Task: estimate the r²SCAN result for diffusion of the pair of substitutional Cu and a vacancy on N sites along the Σ3 (112)[1-10] symmetric tilt grain boundary in rock-salt TiN (remark: not checked against measurements).
Answer: ΔE_seg (reference: same defect in bulk TiN, negative = segregation favored) -4.14 eV